Relaxed structures from a DFT study of the reaction O-H* + ZrCl4 → O-ZrCl3* + HCl (first ligand exchange) on hydroxylated bixbyite In2O3(111), with 3.4 bridging OH per nm²

They can include metastable forms, forms that only their symmetry keeps from distorting, and reference structures, such as a clean host or a free molecule. Many lattices were held, and may come from another functional. Learned potentials proposed many of the starting structures, and made any amorphous part.

A slab (4 Cl, 12 H, 48 In, 78 O and 1 Zr atoms), relaxed in r2SCAN+rVV10 with the first 49 atoms held:
143
Lattice="14.3236 0 0 -7.1618 12.4046 0 0 0 27.5" pbc="T T F"
H 4.276 0.312 6.001
H 11.913 3.546 6
H 5.291 8.563 6
H 0.086 6.326 6.257
H -1.729 9.163 6.256
H 1.632 9.319 6.257
O 4.125 0.157 6.938
O 12.12 3.493 6.937
O 5.232 8.755 6.94
O -0.043 6.332 7.211
O 1.694 9.202 7.21
O -1.659 9.272 7.21
O 3.449 5.996 7.622
O -3.696 6.416 7.621
O 0.241 12.394 7.621
O 8.838 3.029 7.812
O 5.363 3.233 7.812
O 7.277 6.14 7.812
O 10.528 0.13 7.859
O 2.008 3.218 7.858
O 8.942 9.052 7.859
In -1.904 5.331 8.169
In 3.492 8.091 8.17
In -1.595 11.385 8.169
In 3.666 1.933 8.328
In 7.031 1.986 8.265
In 10.812 2.209 8.328
In 9.084 5.096 8.264
In 5.364 5.319 8.264
In 7 8.26 8.328
In -0.003 8.269 8.389
In 1.7 5.216 8.525
In -3.497 8.32 8.525
In 1.79 11.269 8.525
In 0.347 2.245 8.673
In -5.394 10.978 8.673
In 5.04 11.583 8.672
O 1.87 0.644 8.817
O 12.826 1.298 8.816
O 6.782 10.46 8.818
O -0.257 4.351 9.133
O 3.517 10.007 9.134
O -3.268 10.448 9.133
O 5.279 0.783 9.196
O 11.002 4.181 9.196
O 5.198 7.437 9.195
O -1.653 7.294 9.305
O 1.667 7.327 9.305
O -0.021 10.185 9.306
O 5.461 4.927 10.327
O 8.719 5.177 10.344
O 7.335 2.202 10.356
O 3.478 2.358 10.517
O 7.461 8.203 10.525
O 10.543 1.825 10.559
O 1.93 4.897 10.69
O -3.877 8.281 10.712
O 1.957 11.658 10.706
O 0.291 2.025 10.845
O -5.554 11.132 10.844
O 5.247 11.646 10.853
In 2.054 0.873 11.144
In 5.407 1.292 11.203
In 12.546 1.344 11.169
In 10.502 4.031 11.216
In 5.575 7.063 11.211
In 6.889 10.181 11.167
In 0 4.15 11.322
In -3.568 10.323 11.349
In 7.163 4.103 11.391
In 3.552 10.33 11.353
In 0.225 10.523 11.381
In 3.807 4.236 11.457
In 1.767 6.959 11.483
In 8.909 6.97 11.476
In -2.052 7.39 11.499
In 8.783 1.179 11.58
O -0.299 6.255 11.791
O 5.183 9.044 11.931
O 1.764 9.109 11.928
O -1.551 9.554 11.916
O -3.273 12.383 11.914
O -1.928 3.383 11.954
O 10.833 5.909 12.144
O 3.755 6.443 12.099
O 6.897 0.039 12.169
O 5.59 3.022 12.396
O 8.905 3.247 12.422
O 6.992 6.004 12.393
O 12.673 0.943 13.309
O 1.642 1.011 13.288
O 7.204 10.485 13.292
O 0.274 3.953 13.495
O 3.318 4.1 13.465
O 9.01 7.468 13.467
O -3.92 10.174 13.503
O 3.598 10.669 13.519
O 9.061 0.737 13.708
O 1.508 6.975 13.758
O -1.875 7.595 13.809
In -0.324 6.041 14.01
In -1.665 3.064 14.124
In 2.123 9.048 14.118
In 5.395 9.427 14.109
In -3.754 12.371 14.081
In 0.037 0.001 14.213
In -1.869 9.638 14.153
In 3.506 6.074 14.342
In 7.096 0.23 14.354
In 10.649 6.327 14.361
In 10.948 0.167 14.472
In 1.887 2.962 14.5
In 8.989 2.982 14.523
In 5.177 3.246 14.469
In 7.291 6.303 14.481
In 8.74 9.278 14.493
O -1.875 11.671 14.567
O 3.875 8.116 14.715
O 0.454 10.189 14.738
O -1.989 5.048 14.81
O 7.02 2.297 14.923
O 8.965 5.047 14.913
O 5.465 5.285 14.912
O 3.659 1.861 15.048
O 10.918 2.249 15.04
O 6.916 8.312 15.06
O 0.036 1.954 15.416
O -5.465 11.429 15.408
O 5.597 11.453 15.366
O 2.187 4.812 15.679
O -4.293 7.971 15.723
H 5.552 11.326 16.321
H -0.101 1.952 16.371
H -5.386 11.568 16.36
O 0.114 12.277 16.515
H 2.089 4.979 16.622
H -3.871 8.16 16.567
Cl 2.957 11.229 16.67
Cl 1.474 8.027 16.844
Cl -1.809 9.414 16.824
Zr 0.537 10.319 16.855
H 7.27 0.654 17.075
Cl 0.463 10.606 19.227

A slab (4 Cl, 12 H, 48 In, 78 O and 1 Zr atoms), relaxed in r2SCAN+rVV10 with the first 49 atoms held:
143
Lattice="14.3236 0 0 -7.1618 12.4046 0 0 0 27.5" pbc="T T F"
H 4.276 0.312 6.001
H 11.913 3.546 6
H 5.291 8.563 6
H 0.086 6.326 6.257
H -1.729 9.163 6.256
H 1.632 9.319 6.257
O 4.125 0.157 6.938
O 12.12 3.493 6.937
O 5.232 8.755 6.94
O -0.043 6.332 7.211
O 1.694 9.202 7.21
O -1.659 9.272 7.21
O 3.449 5.996 7.621
O -3.697 6.417 7.621
O 0.241 12.394 7.621
O 8.838 3.029 7.812
O 5.363 3.233 7.812
O 7.277 6.14 7.812
O 10.528 0.131 7.859
O 2.008 3.218 7.858
O 8.942 9.053 7.859
In -1.904 5.331 8.169
In 3.492 8.091 8.17
In -1.595 11.385 8.169
In 3.666 1.933 8.328
In 7.031 1.986 8.265
In 10.812 2.209 8.328
In 9.084 5.096 8.264
In 5.364 5.319 8.264
In 7 8.26 8.328
In -0.003 8.269 8.389
In 1.7 5.216 8.525
In -3.497 8.32 8.525
In 1.79 11.269 8.525
In 0.347 2.245 8.673
In -5.394 10.978 8.673
In 5.04 11.583 8.672
O 1.87 0.644 8.817
O 12.826 1.298 8.816
O 6.782 10.46 8.818
O -0.257 4.351 9.133
O 3.517 10.007 9.134
O -3.268 10.448 9.133
O 5.279 0.783 9.196
O 11.002 4.181 9.196
O 5.197 7.437 9.195
O -1.653 7.294 9.305
O 1.667 7.327 9.305
O -0.021 10.185 9.306
O 7.334 2.203 10.349
O 5.468 4.923 10.323
O 8.71 5.176 10.34
O 3.48 2.348 10.513
O 7.453 8.214 10.533
O 10.549 1.823 10.554
O 1.932 4.891 10.688
O -3.884 8.288 10.713
O 1.959 11.653 10.701
O 0.3 2.04 10.848
O -5.56 11.134 10.855
O 5.243 11.646 10.861
In 12.561 1.357 11.144
In 2.051 0.877 11.159
In 5.41 1.281 11.207
In 10.5 4.034 11.215
In 5.581 7.059 11.207
In 6.888 10.188 11.181
In 0.001 4.172 11.347
In 3.551 10.327 11.337
In 7.165 4.102 11.396
In 3.816 4.224 11.441
In -3.57 10.325 11.356
In 0.214 10.522 11.376
In 1.767 6.939 11.481
In 8.907 6.972 11.475
In -2.06 7.388 11.509
In 8.778 1.182 11.553
O -0.299 6.27 11.82
O -1.924 3.385 11.947
O 5.174 9.045 11.944
O 1.775 9.106 11.888
O -1.563 9.563 11.908
O -3.276 12.383 11.92
O 10.807 5.911 12.131
O 3.77 6.433 12.091
O 6.905 0.033 12.17
O 5.602 3.011 12.393
O 8.909 3.241 12.421
O 6.995 6.008 12.389
O 1.634 1.001 13.305
O 12.705 0.95 13.284
O 7.169 10.5 13.332
O 3.328 4.054 13.438
O 0.272 3.99 13.535
O 8.99 7.489 13.465
O -3.918 10.207 13.533
O 9.079 0.703 13.648
O 3.579 10.642 13.555
O 1.56 6.942 13.732
O -1.937 7.601 13.781
In 2.132 9.01 14.043
In -1.662 3.094 14.116
In -0.343 6.113 14.098
In 5.403 9.406 14.108
In -3.737 12.377 14.093
In -1.862 9.647 14.157
In 0.029 0.005 14.255
In 10.976 0.211 14.344
In 3.527 6.017 14.313
In 7.14 0.223 14.373
In 10.629 6.335 14.361
In 1.885 2.964 14.505
In 8.986 2.995 14.527
In 5.182 3.212 14.473
In 7.285 6.305 14.48
In 8.754 9.277 14.532
O -1.824 11.715 14.569
O 3.911 8.061 14.748
O 0.304 9.865 14.699
O -2.039 5.045 14.775
O 7.037 2.27 14.899
O 8.949 5.051 14.904
O 5.483 5.254 14.885
O 10.913 2.24 15.009
O 3.654 1.851 15.055
O 6.914 8.316 15.082
O 0.019 1.949 15.426
O -5.504 11.421 15.441
O 5.441 11.51 15.422
O 2.369 4.733 15.725
O -4.324 7.942 15.754
H 3.189 8.644 16.206
H -0.115 1.96 16.381
O 2.418 9.217 16.445
H 5.432 11.426 16.384
H -5.405 11.55 16.392
H 1.88 5.11 16.465
H -3.772 8.21 16.498
Cl 0.088 7.056 16.603
Cl 1.059 12.137 16.682
Zr 0.54 9.594 16.793
Cl -2.029 9.718 16.835
Cl 0.571 9.743 19.173

A slab (4 Cl, 12 H, 48 In, 78 O and 1 Zr atoms), relaxed in r2SCAN+rVV10 with the first 49 atoms held:
143
Lattice="14.3236 0 0 -7.1618 12.4046 0 0 0 27.5" pbc="T T F"
H 4.276 0.312 6.001
H 11.913 3.546 6
H 5.291 8.563 6
H 0.086 6.326 6.257
H -1.729 9.163 6.256
H 1.632 9.319 6.257
O 4.125 0.157 6.938
O 12.12 3.493 6.937
O 5.232 8.755 6.94
O -0.043 6.332 7.211
O 1.694 9.202 7.21
O -1.659 9.272 7.21
O 3.449 5.996 7.621
O -3.697 6.417 7.621
O 0.241 12.394 7.621
O 8.838 3.029 7.812
O 5.363 3.233 7.812
O 7.277 6.14 7.812
O 10.528 0.131 7.859
O 2.008 3.218 7.858
O 8.942 9.053 7.859
In -1.904 5.331 8.169
In 3.492 8.091 8.17
In -1.595 11.385 8.169
In 3.666 1.933 8.328
In 7.031 1.986 8.265
In 10.812 2.209 8.328
In 9.084 5.096 8.264
In 5.364 5.319 8.264
In 7 8.26 8.328
In -0.003 8.269 8.389
In 1.7 5.216 8.525
In -3.497 8.32 8.525
In 1.79 11.269 8.525
In 0.347 2.245 8.673
In -5.394 10.978 8.673
In 5.04 11.583 8.672
O 1.87 0.644 8.817
O 12.826 1.298 8.816
O 6.782 10.46 8.818
O -0.257 4.351 9.133
O 3.517 10.007 9.134
O -3.268 10.448 9.133
O 5.279 0.783 9.196
O 11.002 4.181 9.196
O 5.197 7.437 9.195
O -1.653 7.294 9.305
O 1.667 7.327 9.305
O -0.021 10.185 9.306
O 8.707 5.204 10.331
O 7.275 2.263 10.353
O 5.41 4.93 10.355
O 10.535 1.846 10.524
O 7.459 8.22 10.518
O 3.477 2.359 10.562
O 1.946 4.87 10.732
O -3.908 8.279 10.686
O 1.959 11.638 10.695
O -5.558 11.145 10.849
O 5.26 11.641 10.842
O 0.287 2.023 10.861
In 2.057 0.869 11.169
In 5.401 1.297 11.232
In 12.52 1.344 11.177
In 10.486 4.051 11.211
In 5.589 7.068 11.194
In 6.885 10.182 11.17
In -0.015 4.145 11.322
In -3.577 10.335 11.316
In 3.576 10.332 11.325
In 7.129 4.138 11.404
In 1.783 6.932 11.446
In 8.746 1.199 11.475
In 8.912 6.985 11.472
In -2.061 7.397 11.457
In 0.264 10.488 11.461
In 3.798 4.201 11.589
O -0.271 6.28 11.79
O 1.891 9.006 11.813
O -1.602 9.526 11.77
O -1.94 3.397 11.963
O 5.189 9.018 11.961
O -3.272 12.387 11.977
O 6.871 0.052 12.124
O 10.851 5.93 12.143
O 3.765 6.414 12.118
O 8.869 3.33 12.387
O 7.019 6.053 12.374
O 5.511 3.065 12.481
O 12.61 0.929 13.291
O 1.681 0.998 13.325
O 7.183 10.502 13.291
O 9.136 0.832 13.468
O 0.259 3.992 13.506
O 9.045 7.506 13.477
O -3.876 10.171 13.478
O 3.614 10.676 13.485
O 3.289 4.131 13.741
O -1.854 7.626 13.808
O 0.355 10.199 13.804
In -0.355 6.064 13.966
O 1.538 6.945 13.955
In 2.106 9.133 14.009
In -1.774 9.686 13.967
In -1.733 3.057 14.143
In 5.389 9.468 14.131
In -3.704 12.282 14.15
In 14.297 0 14.211
In 3.653 6.213 14.248
In 7.333 0.004 14.336
In -3.659 6.352 14.361
In 10.832 0.175 14.49
In 1.773 2.861 14.456
In 8.958 2.957 14.47
In 7.349 6.35 14.459
In 8.769 9.315 14.511
In 5.273 3.242 14.624
O -1.786 11.628 14.727
O 7.059 2.106 14.84
O -1.995 5.067 14.809
O 5.515 5.371 14.796
O 3.803 8.227 14.825
O 8.975 5.056 14.896
O 10.865 2.267 15.068
O 6.93 8.346 15.06
O 3.597 1.758 15.279
O -0.13 1.926 15.309
O -5.487 11.398 15.346
O 5.461 11.457 15.415
O -4.079 8.131 15.7
O 1.928 11.823 15.677
H -0.047 1.799 16.274
H -5.5 11.634 16.296
H 5.581 11.383 16.371
O 2.086 3.503 16.5
H 1.862 11.912 16.634
H -4.075 8.084 16.662
H 1.431 3.916 17.074
Cl 5.37 3.421 17.233
Zr 3.329 1.981 17.407
Cl 1.129 0.721 17.777
Cl -2.714 12.302 17.816
Cl 2.984 3.027 19.53

A slab (4 Cl, 12 H, 48 In, 78 O and 1 Zr atoms), relaxed in r2SCAN+rVV10 with the first 49 atoms held:
143
Lattice="14.3236 0 0 -7.1618 12.4046 0 0 0 27.5" pbc="T T F"
H 4.276 0.312 6.001
H 11.913 3.546 6
H 5.291 8.563 6
H 0.086 6.326 6.257
H -1.729 9.163 6.256
H 1.632 9.319 6.257
O 4.125 0.157 6.938
O 12.12 3.493 6.937
O 5.232 8.755 6.94
O -0.043 6.332 7.211
O 1.694 9.202 7.21
O -1.659 9.272 7.21
O 3.449 5.996 7.622
O -3.696 6.416 7.621
O 0.241 12.394 7.621
O 8.838 3.029 7.812
O 5.363 3.233 7.812
O 7.277 6.14 7.812
O 10.528 0.13 7.859
O 2.008 3.218 7.858
O 8.942 9.052 7.859
In -1.904 5.331 8.169
In 3.492 8.091 8.17
In -1.595 11.385 8.169
In 3.666 1.933 8.328
In 7.031 1.986 8.265
In 10.812 2.209 8.328
In 9.084 5.096 8.264
In 5.364 5.319 8.264
In 7 8.26 8.328
In -0.003 8.269 8.389
In 1.7 5.216 8.525
In -3.497 8.32 8.525
In 1.79 11.269 8.525
In 0.347 2.245 8.673
In -5.394 10.978 8.673
In 5.04 11.583 8.672
O 1.87 0.644 8.817
O 12.826 1.298 8.816
O 6.782 10.46 8.818
O -0.257 4.351 9.133
O 3.517 10.007 9.134
O -3.268 10.448 9.133
O 5.279 0.783 9.196
O 11.002 4.181 9.196
O 5.198 7.437 9.195
O -1.653 7.294 9.305
O 1.667 7.327 9.305
O -0.021 10.185 9.306
O 7.33 2.247 10.338
O 5.446 4.942 10.337
O 8.727 5.182 10.349
O 3.468 2.365 10.528
O 7.457 8.2 10.533
O 10.537 1.825 10.555
O 1.953 4.9 10.701
O -3.904 8.267 10.697
O 1.947 11.655 10.715
O -5.555 11.143 10.844
O 5.26 11.635 10.85
O 0.29 2.028 10.852
In 2.051 0.876 11.173
In 5.373 1.335 11.184
In 12.538 1.339 11.177
In 10.497 4.028 11.218
In 5.584 7.056 11.214
In 6.894 10.178 11.166
In -0.006 4.154 11.329
In -3.582 10.33 11.325
In 3.56 10.314 11.309
In 7.167 4.111 11.385
In 3.816 4.239 11.497
In 1.803 6.94 11.472
In 8.917 6.972 11.487
In -2.048 7.378 11.476
In 0.237 10.5 11.45
In 8.765 1.182 11.554
O -0.28 6.256 11.813
O 1.856 9.039 11.798
O -1.619 9.525 11.792
O -1.939 3.381 11.959
O 5.194 9.021 11.962
O -3.269 12.396 11.969
O 6.843 0.114 12.074
O 10.841 5.909 12.153
O 3.8 6.45 12.203
O 5.587 3.056 12.411
O 8.898 3.235 12.431
O 7.015 6.003 12.39
O 12.631 0.934 13.311
O 1.634 0.997 13.315
O 7.221 10.49 13.286
O 0.253 3.947 13.495
O 3.297 4.074 13.497
O 9.037 7.457 13.499
O -3.896 10.187 13.492
O 3.589 10.626 13.453
O 9.036 0.708 13.706
O 1.573 7.005 13.739
O 0.292 10.368 13.726
O -1.831 7.605 13.821
In -0.279 6.041 14.039
In 1.971 9.169 14.008
In -1.796 9.663 14.008
In -1.708 3.051 14.132
In 5.381 9.474 14.09
In -3.744 12.341 14.137
In 0.007 0.007 14.212
In 7.054 0.105 14.201
In 3.443 6.054 14.396
In -3.649 6.334 14.364
In 10.895 0.093 14.511
In 1.852 2.939 14.504
In 8.949 2.925 14.529
In 5.163 3.207 14.487
In 7.279 6.272 14.468
In 8.745 9.284 14.482
O -1.985 5.051 14.812
O -1.885 11.603 14.836
O 6.981 2.15 14.916
O 8.948 5.02 14.915
O 5.412 5.29 14.908
O 6.871 8.285 14.974
O 3.635 1.845 15.075
O 10.88 2.202 15.063
O 3.702 8.362 15.102
O 5.551 11.464 15.33
O 0.001 1.95 15.417
O -5.495 11.398 15.416
O 2.006 4.855 15.642
O -4.093 8.135 15.697
O 2.872 10.982 16.084
Cl 0.753 8.539 16.298
H 5.569 11.188 16.268
H -0.138 1.942 16.372
H -5.447 11.505 16.374
H 2.08 5.003 16.594
H -4.076 8.084 16.658
H 2.341 11.409 16.773
Zr 3.252 9.013 17.066
Cl 5.508 9.625 17.732
Cl 3.406 6.734 17.857
Cl 2.21 10.055 18.974

A slab (4 Cl, 12 H, 48 In, 78 O and 1 Zr atoms), relaxed in r2SCAN+rVV10 with the first 49 atoms held:
143
Lattice="14.3236 0 0 -7.1618 12.4046 0 0 0 27.5" pbc="T T F"
H 4.276 0.312 6.001
H 11.913 3.546 6
H 5.291 8.563 6
H 0.086 6.326 6.257
H -1.729 9.163 6.256
H 1.632 9.319 6.257
O 4.125 0.157 6.938
O 12.12 3.493 6.937
O 5.232 8.755 6.94
O -0.043 6.332 7.211
O 1.694 9.202 7.21
O -1.659 9.272 7.21
O 3.449 5.996 7.621
O -3.697 6.417 7.621
O 0.241 12.394 7.621
O 8.838 3.029 7.812
O 5.363 3.233 7.812
O 7.277 6.14 7.812
O 10.528 0.131 7.859
O 2.008 3.218 7.858
O 8.942 9.053 7.859
In -1.904 5.331 8.169
In 3.492 8.091 8.17
In -1.595 11.385 8.169
In 3.666 1.933 8.328
In 7.031 1.986 8.265
In 10.812 2.209 8.328
In 9.084 5.096 8.264
In 5.364 5.319 8.264
In 7 8.26 8.328
In -0.003 8.269 8.389
In 1.7 5.216 8.525
In -3.497 8.32 8.525
In 1.79 11.269 8.525
In 0.347 2.245 8.673
In -5.394 10.978 8.673
In 5.04 11.583 8.672
O 1.87 0.644 8.817
O 12.826 1.298 8.816
O 6.782 10.46 8.818
O -0.257 4.351 9.133
O 3.517 10.007 9.134
O -3.268 10.448 9.133
O 5.279 0.783 9.196
O 11.002 4.181 9.196
O 5.197 7.437 9.195
O -1.653 7.294 9.305
O 1.667 7.327 9.305
O -0.021 10.185 9.306
O 5.461 4.927 10.327
O 8.719 5.176 10.345
O 7.335 2.201 10.356
O 3.479 2.358 10.517
O 7.462 8.203 10.525
O 10.542 1.825 10.559
O 1.931 4.897 10.689
O -3.877 8.281 10.712
O 1.956 11.658 10.706
O 0.292 2.025 10.844
O -5.555 11.133 10.844
O 5.247 11.646 10.852
In 2.055 0.874 11.143
In 5.408 1.291 11.203
In 12.547 1.344 11.167
In 10.502 4.03 11.216
In 5.575 7.063 11.212
In 6.888 10.182 11.165
In 0.001 4.15 11.321
In -3.57 10.323 11.349
In 7.163 4.103 11.392
In 3.551 10.331 11.352
In 0.224 10.523 11.381
In 3.807 4.237 11.457
In 1.768 6.959 11.483
In 8.91 6.969 11.475
In -2.052 7.391 11.499
In 8.783 1.179 11.581
O -0.298 6.255 11.791
O 5.183 9.044 11.93
O 1.764 9.11 11.927
O -1.552 9.555 11.916
O -3.274 12.383 11.914
O -1.927 3.383 11.954
O 10.834 5.909 12.144
O 3.756 6.443 12.1
O 6.897 0.038 12.171
O 5.59 3.022 12.396
O 8.905 3.247 12.423
O 6.991 6.004 12.392
O 12.673 0.942 13.307
O 1.641 1.012 13.287
O 7.205 10.485 13.29
O 0.274 3.953 13.494
O 3.319 4.101 13.465
O 9.011 7.466 13.466
O -3.921 10.174 13.502
O 3.597 10.669 13.517
O 9.059 0.737 13.71
O 1.509 6.976 13.756
O -1.873 7.595 13.808
In -0.322 6.041 14.01
In -1.664 3.064 14.123
In 2.123 9.05 14.117
In 5.396 9.426 14.107
In -3.755 12.372 14.081
In 0.037 0 14.211
In -1.872 9.638 14.152
In 3.507 6.075 14.342
In 7.096 0.226 14.356
In 10.65 6.325 14.361
In 10.948 0.168 14.47
In 1.887 2.963 14.499
In 8.988 2.981 14.525
In 5.177 3.245 14.469
In 7.291 6.301 14.48
In 8.74 9.277 14.492
O -1.878 11.67 14.572
O 3.875 8.118 14.714
O 0.455 10.194 14.736
O -1.988 5.048 14.808
O 7.018 2.294 14.925
O 8.964 5.045 14.913
O 5.464 5.285 14.912
O 3.658 1.862 15.05
O 10.918 2.249 15.04
O 6.917 8.312 15.058
O 0.034 1.953 15.413
O -5.465 11.429 15.407
O 5.596 11.451 15.363
O 2.179 4.815 15.677
O -4.291 7.97 15.721
H 5.55 11.321 16.318
H -0.107 1.951 16.368
H -5.387 11.57 16.358
O 0.109 12.276 16.521
H 2.095 4.973 16.622
H -3.871 8.157 16.566
Cl 2.956 11.229 16.669
Cl 1.474 8.027 16.835
Cl -1.807 9.409 16.825
Zr 0.536 10.319 16.855
H 7.261 0.658 17.075
Cl 0.475 10.592 19.229

A slab (3 Cl, 11 H, 48 In, 78 O and 1 Zr atoms), relaxed in r2SCAN+rVV10 with the first 49 atoms held:
141
Lattice="14.3236 0 0 -7.1618 12.4046 0 0 0 27.5" pbc="T T F"
H 4.276 0.312 6.001
H 11.913 3.546 6
H 5.291 8.563 6
H 0.086 6.326 6.257
H -1.729 9.163 6.256
H 1.632 9.319 6.257
O 4.125 0.157 6.938
O 12.12 3.493 6.937
O 5.232 8.755 6.94
O -0.043 6.332 7.211
O 1.694 9.202 7.21
O -1.659 9.272 7.21
O 3.449 5.996 7.621
O -3.697 6.417 7.621
O 0.241 12.394 7.621
O 8.838 3.029 7.812
O 5.363 3.233 7.812
O 7.277 6.14 7.812
O 10.528 0.131 7.859
O 2.008 3.218 7.858
O 8.942 9.053 7.859
In -1.904 5.331 8.169
In 3.492 8.091 8.17
In -1.595 11.385 8.169
In 3.666 1.933 8.328
In 7.031 1.986 8.265
In 10.812 2.209 8.328
In 9.084 5.096 8.264
In 5.364 5.319 8.264
In 7 8.26 8.328
In -0.003 8.269 8.389
In 1.7 5.216 8.525
In -3.497 8.32 8.525
In 1.79 11.269 8.525
In 0.347 2.245 8.673
In -5.394 10.978 8.673
In 5.04 11.583 8.672
O 1.87 0.644 8.817
O 12.826 1.298 8.816
O 6.782 10.46 8.818
O -0.257 4.351 9.133
O 3.517 10.007 9.134
O -3.268 10.448 9.133
O 5.279 0.783 9.196
O 11.002 4.181 9.196
O 5.197 7.437 9.195
O -1.653 7.294 9.305
O 1.667 7.327 9.305
O -0.021 10.185 9.306
O 7.322 2.231 10.343
O 5.444 4.937 10.334
O 8.724 5.191 10.347
O 3.473 2.356 10.527
O 7.452 8.203 10.53
O 10.542 1.828 10.562
O 1.94 4.887 10.692
O -3.9 8.276 10.7
O 1.959 11.652 10.722
O 0.295 2.024 10.848
O -5.554 11.143 10.845
O 5.262 11.648 10.854
In 2.055 0.874 11.182
In 5.383 1.314 11.193
In 12.55 1.348 11.168
In 10.501 4.033 11.221
In 5.565 7.067 11.215
In 6.895 10.176 11.174
In 0.002 4.145 11.322
In -3.577 10.336 11.327
In 3.578 10.336 11.331
In 7.156 4.122 11.379
In 8.759 1.187 11.544
In 3.809 4.229 11.488
In 1.783 6.934 11.464
In 8.907 6.98 11.49
In -2.059 7.385 11.47
In 0.263 10.481 11.451
O -0.288 6.258 11.785
O 1.871 9.043 11.804
O -1.587 9.535 11.804
O -1.925 3.384 11.956
O 5.181 9.037 11.956
O -3.263 12.393 11.972
O 6.847 0.053 12.099
O 3.758 6.431 12.142
O 10.841 5.912 12.153
O 5.594 3.039 12.408
O 8.88 3.258 12.408
O 6.995 6.02 12.394
O 12.683 0.932 13.314
O 1.638 0.998 13.315
O 7.214 10.454 13.286
O 0.274 3.961 13.499
O 3.301 4.085 13.491
O 9.033 7.476 13.493
O -3.879 10.185 13.484
O 3.61 10.688 13.53
O 9.031 0.73 13.661
O 1.485 7.006 13.817
O -1.857 7.619 13.807
O 0.37 10.269 13.933
In -0.334 6.041 13.988
In 2.1 9.102 13.984
In -1.796 9.67 14
In -1.659 3.082 14.136
In 5.389 9.41 14.133
In -3.738 12.341 14.149
In 7.096 0.082 14.228
In -7.133 12.367 14.228
In 10.936 0.227 14.395
In 3.484 6.072 14.361
In 10.658 6.346 14.367
In 1.868 2.937 14.52
In 8.922 2.978 14.5
In 5.178 3.2 14.485
In 7.272 6.293 14.481
In 8.76 9.294 14.507
O -1.99 5.077 14.818
O 3.786 8.156 14.771
O -1.86 11.604 14.824
O 6.999 2.136 14.924
O 10.873 2.329 14.933
O 8.941 5.053 14.924
O 5.451 5.254 14.916
O 3.656 1.844 15.068
O 6.92 8.289 15.062
O -0.002 1.937 15.407
O 5.648 11.311 15.443
O -5.454 11.403 15.377
O 2.142 4.813 15.709
O -4.057 8.15 15.704
H -5.579 11.442 16.344
H -0.199 1.904 16.358
O 3.349 12.174 16.473
H 2.235 4.828 16.668
H -4.146 8.06 16.659
H 10.155 0.556 16.905
Zr 5.194 11.435 17.328
Cl 7.459 10.874 18.095
Cl 12.558 1.27 18.23
Cl 4.073 9.558 18.24

A slab (3 Cl, 11 H, 48 In, 78 O and 1 Zr atoms), relaxed in r2SCAN+rVV10 with the first 49 atoms held:
141
Lattice="14.3236 0 0 -7.1618 12.4046 0 0 0 27.5" pbc="T T F"
H 4.276 0.312 6.001
H 11.913 3.546 6
H 5.291 8.563 6
H 0.086 6.326 6.257
H -1.729 9.163 6.256
H 1.632 9.319 6.257
O 4.125 0.157 6.938
O 12.12 3.493 6.937
O 5.232 8.755 6.94
O -0.043 6.332 7.211
O 1.694 9.202 7.21
O -1.659 9.272 7.21
O 3.449 5.996 7.621
O -3.697 6.417 7.621
O 0.241 12.394 7.621
O 8.838 3.029 7.812
O 5.363 3.233 7.812
O 7.277 6.14 7.812
O 10.528 0.131 7.859
O 2.008 3.218 7.858
O 8.942 9.053 7.859
In -1.904 5.331 8.169
In 3.492 8.091 8.17
In -1.595 11.385 8.169
In 3.666 1.933 8.328
In 7.031 1.986 8.265
In 10.812 2.209 8.328
In 9.084 5.096 8.264
In 5.364 5.319 8.264
In 7 8.26 8.328
In -0.003 8.269 8.389
In 1.7 5.216 8.525
In -3.497 8.32 8.525
In 1.79 11.269 8.525
In 0.347 2.245 8.673
In -5.394 10.978 8.673
In 5.04 11.583 8.672
O 1.87 0.644 8.817
O 12.826 1.298 8.816
O 6.782 10.46 8.818
O -0.257 4.351 9.133
O 3.517 10.007 9.134
O -3.268 10.448 9.133
O 5.279 0.783 9.196
O 11.002 4.181 9.196
O 5.197 7.437 9.195
O -1.653 7.294 9.305
O 1.667 7.327 9.305
O -0.021 10.185 9.306
O 8.707 5.204 10.331
O 7.28 2.256 10.352
O 5.416 4.93 10.352
O 10.537 1.842 10.522
O 7.46 8.221 10.518
O 3.478 2.356 10.558
O 1.943 4.87 10.727
O -3.907 8.284 10.689
O 1.956 11.636 10.695
O 5.259 11.641 10.845
O 0.288 2.022 10.861
O -5.556 11.149 10.853
In 2.057 0.874 11.175
In 5.405 1.296 11.229
In 12.522 1.342 11.179
In 10.488 4.05 11.211
In 5.589 7.069 11.194
In 6.886 10.184 11.169
In -0.021 4.147 11.319
In -3.576 10.338 11.321
In 3.574 10.33 11.325
In 7.134 4.136 11.402
In 1.779 6.928 11.449
In 8.75 1.197 11.474
In 8.913 6.985 11.47
In -2.059 7.399 11.461
In 0.263 10.486 11.461
In 3.801 4.203 11.574
O -0.276 6.277 11.795
O 1.886 9.007 11.811
O -1.601 9.529 11.778
O -1.945 3.389 11.961
O 5.19 9.021 11.958
O -3.27 12.394 11.987
O 6.866 0.046 12.135
O 10.849 5.932 12.139
O 3.767 6.42 12.113
O 8.874 3.327 12.386
O 7.017 6.051 12.375
O 5.526 3.059 12.469
O 12.628 0.928 13.302
O 1.682 1.015 13.337
O 7.186 10.497 13.292
O 9.147 0.824 13.463
O 0.242 3.982 13.496
O 9.043 7.504 13.475
O -3.866 10.182 13.484
O 3.611 10.668 13.488
O 3.292 4.129 13.695
O -1.853 7.627 13.815
O 0.356 10.199 13.816
O 1.537 6.94 13.933
In -0.354 6.055 13.979
In 2.105 9.118 14.004
In -1.775 9.689 13.978
In -1.724 3.052 14.146
In 5.387 9.458 14.128
In 3.645 6.193 14.246
In -3.689 12.312 14.16
In 7.147 12.399 14.219
In 0.178 12.399 14.337
In 1.776 2.889 14.45
In -3.66 6.352 14.357
In 10.839 0.168 14.488
In 8.97 2.952 14.467
In 7.34 6.339 14.459
In 8.772 9.314 14.501
In 5.284 3.213 14.606
O 7.078 2.093 14.839
O -2.007 5.062 14.798
O 5.509 5.343 14.802
O 3.805 8.211 14.818
O -1.787 11.619 14.798
O 8.973 5.053 14.896
O 10.875 2.258 15.071
O 6.931 8.338 15.059
O 3.663 1.779 15.285
O -5.483 11.399 15.334
O -0.113 1.898 15.352
O 5.462 11.441 15.415
O -4.08 8.135 15.707
O 1.934 11.841 15.693
H -0.078 1.914 16.319
H -5.434 11.653 16.281
O 1.998 3.71 16.404
H 5.556 11.341 16.37
H 1.871 11.98 16.644
H -4.143 8.039 16.663
Zr 3.126 2.556 17.319
Cl 5.474 3.366 17.263
Cl 1.79 0.539 17.881
Cl 2.973 3.328 19.581
